Compound; Symmetry; Case; Functional; Compression modulus [GPa]
C3 Hf2 W1; I4/mmm, No. 139; -; PET-OMat-S (machine-learned potential); 259
O6 Pb1 Sr2 Ti1; Fm-3m, No. 225; -; SevenNet-l3i5 (machine-learned potential); 143
TiZrC2; P4/mmm; -; DFT (r2SCAN); 238
LiCdBi; F-43m; on the lattice of LiMgBi; PET-OMat-S (machine-learned potential); 40